Crystal & Case & Theory & Length of the newly formed Si–O bond in the product [Å] \\
\hline
(101) face of α-cristobalite (SiO$_2$) bearing 4.9 single silanols (≡Si–OH) per square nanometre & reaction O-H* + SiMe3(NHSiMe3) + MeNH2 → O-SiMe3* + SiMe3(NH2) + MeNH2 (first ligand exchange), 1.63 nm² surface cell & r²SCAN+rVV10 & 1.66 \\